Simulation summary

Task: estimate the harmonic transition-state theory on r2SCAN+rVV10//rev-vdW-DF2 result for the reaction MoH2Cp2* → MoHCp2* + H* on Mo(321) precovered with 6.6 CO per nm² (1.67 nm² cell) (remark: the same calculation in rev-vdW-DF2 missed its lab check on clean surfaces' barriers; an adsorbate's ring lies on the surface, and has nearly left its metal; may be too fast, as any rise to the separated fragments isn't counted).
Answer: log10 of the forward rate constant in s⁻¹ at 200 °C 9.2, log10 of the forward rate constant in s⁻¹ at 300 °C 9.9 and log10 of the forward rate constant in s⁻¹ at 400 °C 10.4

Q: What does harmonic transition-state theory on optB88-vdW//rev-vdW-DF2 give for CF<sub>2</sub>* → CF* + F* on Rh(100) (remark: the same calculation in rev-vdW-DF2 missed its lab check on barriers)?
A: The log10 of the forward rate constant in s⁻¹ at 200 °C is 9.8, the log10 of the forward rate constant in s⁻¹ at 300 °C is 10.3, the log10 of the forward rate constant in s⁻¹ at 400 °C is 10.6 and the log₁₀(k_−1/s⁻¹), reverse step, per site with θ = 1 for each reacting adsorbate, T = 300 °C is 2.3.

Task: estimate the harmonic transition-state theory on r2SCAN+rVV10//rev-vdW-DF2 result for the reaction Ru(hfac)2(CO)2* → Ru(hfac)(CO)2* + hfac* on Ru(0001) precovered with 5.0 O per nm² (1.59 nm² cell, hfac: hexafluoroacetylacetonate) (remark: the same calculation in rev-vdW-DF2 missed its lab check on clean surfaces' barriers; the barrier may be too high, as the path starts above the reactants' lowest state; DFT didn't follow the whole path; may be too fast, as any rise to the separated fragments isn't counted).
Answer: log10 of the forward rate constant in s⁻¹ at 200 °C 0.8, log10 of the forward rate constant in s⁻¹ at 300 °C 3.0 and log10 of the forward rate constant in s⁻¹ at 400 °C 4.6

Q: What does harmonic transition-state theory on r2SCAN+rVV10//rev-vdW-DF2 give for the reaction Ir(acac)(CO)2* → Ir(CH3C(O)CC(CH3)O)(CO)2* + H* on Ir(211) precovered with 7.7 CO per nm² (1.82 nm² cell, acac: acetylacetonate) (remark: the same calculation in rev-vdW-DF2 missed its lab check on clean surfaces' barriers; an adsorbed state may be short-lived; it may split as it lands; the barrier may be far too high, as the path may not begin at the reactant's lowest pose; may be too fast, as any rise to the separated fragments isn't counted)?
A: The log10 of the forward rate constant in s⁻¹ at 200 °C is 6.2, the log10 of the forward rate constant in s⁻¹ at 300 °C is 7.4 and the log10 of the forward rate constant in s⁻¹ at 400 °C is 8.2.